| Formula | Symmetry | Case | Method | Remark | Result |
|---|---|---|---|---|---|
| SiH2I2* → SiHI2* + H* on the Si-terminated NiSi2(111) surface | - | - | harmonic transition-state theory on r2SCAN+rVV10//rev-vdW-DF2 | the same calculation in rev-vdW-DF2 missed its lab check on barriers | log10(kf/s⁻¹) at 200 °C 5.9; log10(kf/s⁻¹) at 300 °C 7.1; log10(kf/s⁻¹) at 400 °C 8.0; common logarithm of the rate constant of the back reaction in s⁻¹ per site, at 300 °C and unit coverages -2.1; base-10 logarithm of the reactive sticking coefficient at 300 °C -5.3 |
| SiOCH model surface of methylated a-SiO2 (2.8 Si-CH3/nm², 1.4 OH/nm²) | - | methoxytrimethylsilane adsorbed, cell footprint 1.45 nm² | transition-state theory on optB88-vdW//r2SCAN+rVV10 | not checked against measurements; one patch of a glass that a learned potential made; the slab may have a lower form | Arrhenius activation energy for molecular desorption (250 °C) 0.97 eV; log10 of the rate coefficient for molecular desorption in s⁻¹ at 150 °C 6.5; log10 of the rate coefficient for molecular desorption in s⁻¹ at 250 °C 8.8; log10 of the rate coefficient for molecular desorption in s⁻¹ at 350 °C 10.3; log10 of the rate coefficient for molecular desorption in s⁻¹ at 450 °C 11.3 |
| FE o-phase HfO2 (Pca2_1) containing substitutional Y (12.5% of cations, filling adjacent bc cation planes in turn) and compensating O vacancies (3.12% of O sites) | - | mechanically free, Hf28Y4O62 cell, monodomain, long axis as 1, polarization as 3, sign of P taken from the fluorite reference | r2SCAN+rVV10 | not checked against measurements | elastic stiffness constant C44 77 GPa; elastic stiffness constant C55 74 GPa; elastic stiffness constant C66 102 GPa |
| m-HfO2 | - | interstitial Ti (Ti_i), charge -1, spin 1/2, about C1 symmetry, nucleus: O with 4 Hf at 2.10 to 2.25 Å, 3.24 Å from the atom with the most spin | HSE06 | - | isotropic hyperfine parameter a for ¹⁷O -16.4 MHz; electron–nuclear dipolar coupling constant T for ¹⁷O (A∥ = A_iso + 2T) -3.58 MHz; nuclear quadrupole coupling constant of ¹⁷O -0.97 MHz; asymmetry parameter η 0.12; spin-up minus spin-down electron count in the atom's Voronoi cell 0.051 electrons; local s-channel spin population (PAW-sphere projection) 0.002 electrons |
| gas-phase dissociation Fe(CO)4(NCMe)⁺ → Fe(CO)3(NCMe)⁺ + CO | - | NCMe: acetonitrile | ωB97M-V//ωB97X-D3(BJ) | not checked against measurements; far from the other functionals; the double hybrid and the other functionals disagree; a ground state's spin is unsure | D(0 K) 0.63 eV |
| F/W(110) at a coverage of 10.6 atoms/nm² | - | recoil ejection of F from the surface, outermost F atom with 2 F-W bonds to the surface, recoil along the outward surface normal, 0.85 nm² cell, 0 K | r2SCAN molecular dynamics | this method missed its lab check on differences between elements' cohesive energies | minimum recoil kinetic energy needed to escape the surface 5.36 eV; ratio of threshold recoil energy to frozen-atom removal energy 1.01 |
| amorphous In-Ga-Zn-O (In:Ga:Zn = 1:1:4) | - | O atom (bonded to 1 In and 2 Zn; 3.36 Å from the defect) at an O vacancy (charge 0; the missing O was bonded to 1 In, 1 Ga and 1 Zn; nearest metals In at 1.1 Å, Zn at 1.8 Å, Ga at 2.9 Å, Zn at 3.1 Å and Zn at 3.3 Å) | HSE06 on r2SCAN geometries | such values missed their lab check; a learned potential made the glass | ¹⁷O quadrupole coupling constant (C_Q) 4.14 MHz |
| CNC(CH3)NC* dissociation into CH3CNC* and CN* on Ru(10-15) | - | - | r2SCAN+rVV10//rev-vdW-DF2 | not checked against measurements | surface reaction energy ΔE, each adsorbate in its own cell -0.68 eV |
| CuAl2 | I4/mcm, No. 140 | interstitial F (F_i), lowest-energy site, F coordinated by 2 Al, relative to gas-phase F2 | r2SCAN | not checked against measurements | solution energy without ZPE correction -3.17 eV; E_sol (with ZPE) -3.14 eV |
| hydroxylated monoclinic ZrO2(-111) with 4.5 bridging OH nm⁻² | - | reaction O-H* + MoCl5 → O-MoCl4* + HCl at a full inhibitor layer of (dimethylamino)trimethylsilane (bound by SiMe3(NMe2) + H* → SiC3H9* + C2H7N; 3.0 per nm²), less one molecule per cell,, cell footprint 1.33 nm² | HSE06-D3(BJ)//r2SCAN+rVV10 | not checked against measurements | reaction energy to the adsorbed products, relative to the separated reactants -2.45 eV; E(separated products) − E(separated reactants) -2.60 eV |
| Ruddlesden-Popper Sr2TiO4 supercell (4 f.u.) in which Hf replaces 1 of the Ti atoms | - | P4/m, fully optimized at zero pressure, axes referred to the Ruddlesden-Popper aristotype, a ≤ b | PBEsol | not checked against measurements | unit-cell edge length a 3.909 Å; unit-cell dimension b 3.909 Å; lattice parameter c 12.632 Å; volume per f.u. 96.49 Å^3; mean bridging-anion bond angle between neighbouring octahedra 171.5 degrees |
| partially I-substituted Ge(111):H (one H per top Ge atom, 2.4 H nm⁻² exchanged for I) | - | simulation cell with a 1.25 nm² cross-section parallel to the surface | r2SCAN+rVV10 | this method missed its lab check on level shifts | shift of the vacuum level from the unmodified surface, relative to the potential deep in the slab 0.63 eV |